DFT results

compound	space group	system	theory	remark	e²qQ/h for ⁶⁹Ga [MHz]	∫(ρ↑ − ρ↓) dV over the atom's Voronoi cell [electrons]
wurtzite gallium nitride	P63mc, no. 186	Fe_Ga-B_Ga pair, charge +1, spin 3, about C1 symmetry, nucleus: Ga with 4 N at 1.93 to 1.94 Å, 4.49 Å from the atom with the most spin	r2SCAN on HSE06 geometries	a state with opposed spins is lower; not HSE06's ground state	11.9	-0.006
β-gallium(III) oxide	C2/m, no. 12	Ca_Ga-C_O pair, charge 0, spin 1/2, on the O site with 3 Ga at a mean 1.91 Å and the Ga site with 6 O at a mean 2.00 Å, about C1 symmetry, nucleus: Ga with 6 O at 1.90 to 2.08 Å, 4.45 Å from the atom with the most spin	DD-PBE0 on HSE06 geometries	-	-11.6	0.002